Task: estimate the HSE06 result for a Cl-on-O substitution (2-fold site) in NaCdVO₄ (space group #63) (1 out of 16).
Answer: substitution energy 2.02 eV

Q: What does PET-OMat-S (machine-learned potential) give for a Bi-on-Ge substitution (site 2 of 6) in PbSi₅Ge₆ (space group #156) (1 out of 18)?
A: The substitution energy is 0.61 eV.

Q: What does PBEsol give for La substituting for Sr (12-fold site) in Sr3Pt4Ge2 (space group C2/m) (1 in 9)?
A: The substitution energy is -0.65 eV.

Task: estimate the r2SCAN+rVV10 result for Ni substituting for Cu in CaCuO2 (space group P4/mmm) (1 in 8) (remark: doubtful: the cells may be in different spin or electronic states, so their differences needn't come from the stated change).
Answer: substitution energy -0.48 eV